- MoSeTe, sheet, two layers, turned 180°, Te over Mo: hybrid DFT (HSE06) computed E<sub>g</sub>^dir 1.196 eV